Simulation summary

Crystal & Space group & Functional & Remark & Lowest optical phonon at the zone centre (negative if imaginary) [cm⁻¹] \\
\hline
MgTaIrZn & F-43m & MACE-MPA-0 (machine-learned potential) & - & 84.52 \\
CaLa2Ni2 & Cmmm & DFT-PBEsol & - & 56.93 \\
Zr$_2$AuAg & I4/mmm, no. 139 & EAM (force field) & - & 93.88 \\
Ta$_2$Ni$_5$ & Ibam, no. 72 & EAM (force field) & - & -40.54 \\
Ni$_3$In$_2$ & P6$_3$/mmc, no. 194 & DFT-PBEsol & - & 51.51 \\
BaAgGaGe$_2$ & I$\bar{4}$m2, no. 119 & DFT-PBEsol & - & -31.56 \\
TiPdNiAu & I$\bar{4}$m2, no. 119 & PET-OMat-S (machine-learned potential) & - & 141.0 \\
La$_3$BiS$_2$ & P$\bar{3}$m1, no. 164 & DFT-PBEsol & - & 78.81 \\
Cs$_5$HF$_4$ & I4/m, no. 87 & DFT-PBEsol & - & 49.67 \\
MgHg$_2$Te$_3$ & Cmc2$_1$, no. 36 & MACE-MPA-0 (machine-learned potential) & - & 23.50 \\
W$_2$TiVO$_8$ & Imm2, no. 44 & DFT-PBEsol & - & 131.7 \\
Th$_2$S$_2$SeH$_2$ & R$\bar{3}$m, no. 166 & PET-OMat-S+D3(BJ) (machine-learned potential) & - & 50.36 \\
NbSe$_2$IBr & P$\bar{1}$, no. 2 & MACE-MPA-0+D3(BJ) (machine-learned potential) & - & 61.74 \\
HfTaSe$_2$Te$_2$ & P2/m, no. 10 & rVV10 & - & 66.87 \\
NbPt$_2$Pd$_6$ & C2/m, no. 12 & DFT-PBEsol & - & 105.4 \\
CsCuF3 & P4/mbm & DFT-PBEsol & doubtful & 25.18 \\
gallium niobate & I4$_1$md, no. 109 & SevenNet-l3i5 (machine-learned potential) & - & 83.02 \\
BaCaPt2Ga2 & P-3m1 & DFT-PBEsol & - & 61.98 \\
GeBiGaTe$_4$ & C2/m, no. 12 & rVV10 & - & -54.65 \\
MgGa$_2$GeN$_4$ & I$\bar{4}$2m, no. 121 & DFT-PBEsol & - & 200.9 \\
NiAgCu5 & I4mm & DFT-PBEsol & - & 76.74 \\
Ti2TaMo6 & C2/m & DFT-PBEsol & - & 116.3 \\
InSnSb & R3m & DFT-PBEsol & - & 45.95 \\
PdCuZnAl & P4mm & MACE-MPA-0 (machine-learned potential) & - & 106.0 \\